At the band alignment (HSE06, as a correction to r2SCAN+rVV10) level, a (100)-oriented surface of ThBaS₄ [P2₁, no. 4] (against: TiO2) shows a HSE06 conduction band offset at the most stable surface relative to rutile TiO₂ of 0.98 eV, a hole barrier height from rutile TiO₂ (HSE06) of -2.63 eV and a limiting carrier injection barrier from rutile TiO₂ (HSE06) of -2.63 eV.
At the band alignment (HSE06, as a correction to r2SCAN+rVV10) level, a (001)-oriented surface of YNaS₄ [P4/nbm, no. 125] (against: TiO2) shows a HSE06 conduction band offset at the most stable surface relative to rutile TiO₂ of 4.32 eV, a hole barrier height from rutile TiO₂ (HSE06) of -5.82 eV and a limiting carrier injection barrier from rutile TiO₂ (HSE06) of -5.82 eV.
At the band alignment (HSE06, as a correction to r2SCAN+rVV10) level, a (11-20)-oriented surface of rubidium germanium bromide [R3c, no. 161] (against: TiO2) (remark: a learned potential puts a cut that couldn't be used 0.07 J/m² lower) shows a HSE06 conduction band offset at the most stable surface relative to rutile TiO₂ of 1.46 eV, a hole barrier height from rutile TiO₂ (HSE06) of -3.31 eV and a limiting carrier injection barrier from rutile TiO₂ (HSE06) of -3.31 eV.
At the band alignment (HSE06, as a correction to r2SCAN+rVV10) level, a (010)-oriented surface of PdTlRbI₄ [Pmmm, no. 47] (against: TiO2) (remark: about 0.5 eV less on a face of like energy) shows a HSE06 conduction band offset at the most stable surface relative to rutile TiO₂ of 0.93 eV.